Formula, Space group, Theory, Depth of absorption at 30.4 nm by TDDFT [nm], Depth of absorption at 58.4 nm by TDDFT [nm], Reflectance at 30.4 nm by TDDFT [%], Reflectance at 58.4 nm by TDDFT [%], Depth of absorption at 30.4 nm over that at 58.4 nm
LiH4Cl5, I-4, LDA, 368.7, 13.1, 0.23, 6.3, 28.2